DFT results

N6Ta5 [P6_3/mcm], fluorine diffusing interstitially, highest-lying saddle configuration for diffusion in 3D, fluorine neighboured by 2 Ta and 4 N, host tantalum dislodged from lattice sites by r²SCAN (remark: the real crystal is probably full of vacancies, unlike this ideal one) → closest F-Ta contact 1.90 angstrom, closest F-N contact 2.19 angstrom, off-centre distance of fluorine from the closest ideal tantalum site (vacated) 0.34 angstrom